First-principles data

- AlN(0001), with NH2 on three in four of the top Al atoms and NH3 on the rest, carrying the product of Ru(chd)(CO)3 → Ru(chd)(CO)2* + CO, H2 adsorbed, 1.00 nm² supercell: r2SCAN+rVV10 (remark: not checked against measurements; the polar slab has an unscreened field) molecular adsorption energy (negative if bound) -0.39 eV
- TiN(111) with a full monolayer of O at the next-layer N lattice sites and 1/3 ML H bonded to O, bis(acetylacetonato)dioxomolybdenum adsorbed, 1.62 nm² supercell: rev-vdW-DF2//r2SCAN+rVV10 (remark: not checked against measurements; includes a rearrangement of the surface) molecular adsorption energy (negative if bound) -1.31 eV
- amorphous SiO2 surface with an OH density of 4.1 nm⁻², reaction AlH3(NMe3) → AlH3* + NMe3 (AlH3(NMe3) = trihydrido(trimethylamine)aluminium), 1.45 nm² supercell: ωB97M-V//r2SCAN+rVV10 (remark: r2SCAN+rVV10 missed its lab check on barriers; one patch of a glass that a learned potential made; the saddle may be that of another motion; the slab has a lower form) ΔE‡ (from the adsorbed state) 0.88 eV, apparent activation energy relative to the separated reactants -0.26 eV
- bare amorphous HfO2 surface, Mo(CO)6 adsorbed, 1.19 nm² supercell: transition-state theory on ωB97M-V//r2SCAN+rVV10 (remark: not checked against measurements; one patch of a glass that a learned potential made) E_a(molecular desorption, 250 °C) in the Arrhenius rate law 1.11 eV, log10 of the molecular desorption rate constant in s⁻¹ at 150 °C 4.4, log10 of the molecular desorption rate constant in s⁻¹ at 250 °C 7.0, log10 of the molecular desorption rate constant in s⁻¹ at 350 °C 8.7, log10 of the molecular desorption rate constant in s⁻¹ at 450 °C 9.9
- clean Cu(111), reaction Ru(dmpd)2 → C14H21Ru* + H* (by C-H scission; Ru(dmpd)2 = bis(2,4-dimethylpentadienyl)ruthenium) at a full inhibitor layer of aniline (bound by aniline → C6H6N* + ½ H2; 5.4 per nm²), in-plane cell area 1.48 nm², pressure of the gas 10 Pa: transition-state theory on optB88-vdW//r2SCAN+rVV10 (remark: not checked against measurements; a surface atom is drawn up, over an unknown barrier; from a constrained structure, not a true saddle; with estimated vibrations) common logarithm of the forward reaction rate coefficient (per second, from the adsorbed state) at 250 °C -16.9
- bare W(110), MoCl5 adsorbed on a full inhibitor layer of pinacolborane (bound by HBpin → BC6H12O2* + ½ H2; 2.7 per nm²), less one molecule per cell,, 1.48 nm² cell: r2SCAN+rVV10 (remark: not checked against measurements) molecular adsorption energy (negative if bound) -6.66 eV
- clean Ru(0001), reaction C7H18NSi* + H2 → SiMe3(NEt2) + H* at a full inhibitor layer of (diethylamino)trimethylsilane (bound by SiMe3(NEt2) → SiC7H18N* + ½ H2; 1.9 per nm²), 1.57 nm² supercell: rev-vdW-DF2//r2SCAN+rVV10 (remark: r2SCAN+rVV10 missed its lab check on layers' densities and losses; the saddle covers only part of the step) apparent activation energy relative to the separated reactants 0.05 eV, maximum activation energy from any minimum along the reaction path 0.84 eV
- hydroxylated monoclinic ZrO2(-111), with 4.5 bridging OH per nm², carrying the product of Ru(chd)(CO)3 → Ru(chd)(CO)2* + CO, reaction Ru(chd)(CO)2* + H2 → Ru(chd)(CO)(H2)* + CO, 1.33 nm² supercell: ωB97M-V//r2SCAN+rVV10 (remark: not checked against measurements) ΔE‡ (from the adsorbed state) 1.21 eV, apparent activation energy relative to the separated reactants 1.07 eV, ΔE, separated reactants → adsorbed products 0.68 eV, reaction energy including product desorption, relative to the separated reactants 0.97 eV, desorption energy E_des of the gas-phase product 0.29 eV
- Cu2O(100) with 5.6 bridging OH per nm² (a model of copper's native oxide), carrying the product of O-H* + CoCp2 → O-Co(C5H5)* + CpH, reaction Co(C5H5)* + H2 → CoH(C5H5)* + H* (with that H on an atom that held the fragment), 1.43 nm² cell, gas at 10 Pa: transition-state theory on optB88-vdW//r2SCAN+rVV10 (remark: not checked against measurements; a spin crossing wasn't calculated; the precursor's own reaction is doubtful) log10 of the backward rate constant (s⁻¹) at 250 °C 1.8
- β-Si3N4(0001) with 6.0 OH and 6.0 NH per nm², reaction N-H* + Ru(C6H6)(chd) → N-Ru(C6H6)(chd·H)* (Ru(C6H6)(chd) = (benzene)(1,3-cyclohexadiene)ruthenium), 1.50 nm² cell, gas at 10 Pa: transition-state theory on r2SCAN+rVV10 (remark: this method missed its lab check on sticking probabilities; a higher saddle may lie on the way; a lower path may exist; a spin crossing wasn't calculated; other bonds change too; the saddle may be that of another motion; the slab has a lower form; with estimated vibrations) lg(A/s⁻¹) for the forward reaction of the adsorbed reactant, T = 250 °C 13.0, common logarithm of the forward reaction rate coefficient (per second, from the adsorbed state) at 250 °C -16.0
- wurtzite CoO(0001) with 5.7 bridging OH per nm² (a model of cobalt's native oxide), reaction [C6H6N]* + Ru(tmm)(CO)3 → [C6H6N]Ru(tmm)(CO)2* + CO (Ru(tmm)(CO)3 = tricarbonyl(trimethylenemethane)ruthenium) at a full inhibitor layer of aniline (bound by aniline + OH* → C6H6N* + H2O; 3.6 per nm²), 1.40 nm² cell, gas at 10 Pa: transition-state theory on r2SCAN+rVV10 (remark: not checked against measurements; from a constrained structure, not a true saddle; the final products' energy is unknown; with estimated vibrations) log10 of the net turnover frequency in s⁻¹ at 150 °C, neglecting competing reactions -44.6, log10 of the net turnover frequency in s⁻¹ at 250 °C, neglecting competing reactions -36.2, log10 of the net turnover frequency in s⁻¹ at 350 °C, neglecting competing reactions -30.5
- clean Pt(111), tetrakis(dimethylamido)hafnium adsorbed on a full inhibitor layer of pyridine (bound by pyridine → C5H4N* + ½ H2; 4.2 per nm²), less one molecule per cell,, 1.67 nm² supercell: r2SCAN+rVV10 (remark: not checked against measurements) molecular adsorption energy (negative if bound) -0.98 eV
- amorphous Al2O3 with a surface F density of 7.2 nm⁻², reaction [C5H15NSi]* + HfCl4 → [C5H15NSi]·HfCl4 at a full inhibitor layer of (dimethylamino)trimethylsilane (bound by SiMe3(NMe2) → SiMe3(NMe2)*; 0.9 per nm²), in-plane cell area 1.11 nm², pressure of the gas 10 Pa: transition-state theory on ωB97M-V//r2SCAN+rVV10 (remark: not checked against measurements; one patch of a glass that a learned potential made; the slab has a lower form; with estimated vibrations) common logarithm of the forward reaction rate coefficient (per second, from the adsorbed state) at 250 °C -13.4
- Mo(110) with a (2×1) array of threefold-coordinated O adatoms at a coverage of 0.5 ML, reaction Hf(NMe2)4 → C8H23HfN4* + H* (by C-H scission, on the surface's metal atoms; Hf(NMe2)4 = tetrakis(dimethylamido)hafnium) at a full inhibitor layer of butanethiol (bound by BuSH → C4H9S* + ½ H2; 5.0 per nm²), in-plane cell area 1.82 nm², pressure of the gas 10 Pa: transition-state theory on rev-vdW-DF2//r2SCAN+rVV10 (remark: not checked against measurements; a higher saddle may lie on the way; an unconfirmed saddle; its electronic state is in doubt; with estimated vibrations) common logarithm of the forward reaction rate coefficient (per second, from the adsorbed state) at 250 °C -30.2
- amorphous Si2N2O substrate exposing 1.7 NH2, 3.4 OH and 3.4 NH sites per square nanometer, bis(cyclopentadienyl)ruthenium adsorbed, 1.18 nm² supercell: transition-state theory on ωB97M-V//r2SCAN+rVV10 (remark: not checked against measurements; one patch of a glass that a learned potential made; the slab has a lower form) E_a(molecular desorption, 250 °C) in the Arrhenius rate law 0.75 eV, log10 of the molecular desorption rate constant in s⁻¹ at 150 °C 7.6, log10 of the molecular desorption rate constant in s⁻¹ at 250 °C 9.3, log10 of the molecular desorption rate constant in s⁻¹ at 350 °C 10.5, log10 of the molecular desorption rate constant in s⁻¹ at 450 °C 11.3
- hydroxylated rutile SnO2(110), with 4.7 terminal OH and 4.7 bridging OH per nm², reaction O-H* + Ru(tmm)(CO)3 → O-Ru(CO)3(tmm·H)* (Ru(tmm)(CO)3 = tricarbonyl(trimethylenemethane)ruthenium), 1.29 nm² cell: optB88-vdW//r2SCAN+rVV10 (remark: r2SCAN+rVV10 missed its lab check on barriers; a lower path may exist; other bonds change too; sensitive to the slab's thickness) ΔE‡ (from the adsorbed state) 1.16 eV, apparent activation energy relative to the separated reactants 0.52 eV
- OH/H-terminated Si(100)-(2×1) (one of each per dimer, all OH on the same side of the dimer row), reaction Ru(tmm)(CO)3 → Ru(tmm)(CO)2* + CO (Ru(tmm)(CO)3 = tricarbonyl(trimethylenemethane)ruthenium) at a full inhibitor layer of (dimethylamino)trimethylsilane (bound by SiMe3(NMe2) + H* → SiC3H9* + C2H7N; 3.4 per nm²), in-plane cell area 1.18 nm², pressure of the gas 10 Pa: transition-state theory on optB88-vdW//r2SCAN+rVV10 (remark: not checked against measurements; a surface atom is drawn up, over an unknown barrier; from a constrained structure, not a true saddle; its electronic state is in doubt; other bonds change too; the final products' energy is unknown; with estimated vibrations) log10 of the net turnover frequency in s⁻¹ at 150 °C, neglecting competing reactions -57.1, log10 of the net turnover frequency in s⁻¹ at 250 °C, neglecting competing reactions -46.3, log10 of the net turnover frequency in s⁻¹ at 350 °C, neglecting competing reactions -38.9
- amorphous InGaZnO4 with 6.9 OH per nm², reaction O-H* + Ru(PhEt)(Et-chd) → O-Ru(PhEt)(Et-chd·H)* (Ru(PhEt)(Et-chd) = (1-ethyl-1,4-cyclohexadiene)(ethylbenzene)ruthenium), 1.16 nm² cell, gas at 10 Pa: transition-state theory on rev-vdW-DF2//r2SCAN+rVV10 (remark: this method missed its lab check on sticking probabilities; a lower path may exist; crowded by its periodic images; one patch of a glass that a learned potential made; the product can fall back, so it assumes a further step that takes 1 s; the slab has a lower form) log10 of the net turnover frequency in s⁻¹ at 150 °C, neglecting competing reactions -9.4, log10 of the net turnover frequency in s⁻¹ at 250 °C, neglecting competing reactions -10.7, log10 of the net turnover frequency in s⁻¹ at 350 °C, neglecting competing reactions -11.6, log10 of the net turnover frequency in s⁻¹ at 450 °C, neglecting competing reactions -12.3
- clean (110) surface of NiAl, MoOCl4 adsorbed, 0.92 nm² supercell: transition-state theory on r2SCAN+rVV10 (remark: not checked against measurements) E_a(molecular desorption, 250 °C) in the Arrhenius rate law 3.13 eV, log10 of the frequency factor for molecular desorption in s⁻¹ at 250 °C 17.1, log10 of the molecular desorption rate constant in s⁻¹ at 150 °C -20.2, log10 of the molecular desorption rate constant in s⁻¹ at 250 °C -13.0, log10 of the molecular desorption rate constant in s⁻¹ at 350 °C -8.2, log10 of the molecular desorption rate constant in s⁻¹ at 450 °C -4.7
- clean Rh(111), MoO2Cl2 adsorbed on a full inhibitor layer of aniline (bound by aniline → C6H6N* + ½ H2; 3.0 per nm²), less one molecule per cell,, 0.99 nm² supercell: transition-state theory on r2SCAN+rVV10 (remark: not checked against measurements; r2SCAN+rVV10's magnetism here may be an artefact; with estimated vibrations) E_a(molecular desorption, 400 °C) in the Arrhenius rate law 2.64 eV, log10 of the frequency factor for molecular desorption in s⁻¹ at 400 °C 17.1, log10 of the molecular desorption rate constant in s⁻¹ at 250 °C -8.4, log10 of the molecular desorption rate constant in s⁻¹ at 400 °C -2.7, log10 of the molecular desorption rate constant in s⁻¹ at 550 °C 0.9
- amorphous MoO3 with 4.1 OH per nm² (a model of molybdenum's native oxide), reaction O-H* + Ru(EtCp)(dmpd) → O-Ru(dmpd)* + EtCpH (Ru(EtCp)(dmpd) = (2,4-dimethylpentadienyl)(ethylcyclopentadienyl)ruthenium), 1.46 nm² cell: HSE06-D3(BJ)//r2SCAN+rVV10 (remark: r2SCAN+rVV10 missed its lab check on barriers; a spin crossing wasn't calculated; an approximate top, which may be no true saddle; its electronic state is in doubt; one patch of a glass that a learned potential made; the path was followed in a higher electronic state) apparent activation energy relative to the separated reactants -0.17 eV
- H/Ge(100)-(2×1) at one H per dimer atom, reaction Ge-H* + SiHCl3 → Ge-SiHCl2* + HCl, 1.28 nm² supercell: r2SCAN+rVV10 (remark: not checked against measurements) ΔE, separated reactants → adsorbed products 0.22 eV, reaction energy including product desorption, relative to the separated reactants 0.44 eV, desorption energy E_des of the gas-phase product 0.22 eV
- H-covered Si0.5Ge0.5(100)-(2×1) in which both atoms of every dimer carry one H each, reaction Ge-H* + MoO2Cl2 → Ge-(MoO2Cl2·H)*, 1.22 nm² supercell: r2SCAN+rVV10 (remark: one random arrangement of the alloy) d_TS(H–Mo) of the bond formed in the reaction 1.76 Å, d_TS(O–Ge) of the bond formed in the reaction 2.05 Å, d_TS(Ge–H) of the bond cleaved in the reaction 1.98 Å, minimum possible magnitude of the transition state's imaginary frequency 123 cm^-1